First-principles data

Calculations on GeAs in R3m, rhombohedral with r2SCAN+rVV10 yield an absorption of a small sphere in water (400 to 700 nm) of 2.8 μm²/μm³ and an absorption of a small sphere in water (700 to 1350 nm) of 0.23 μm²/μm³.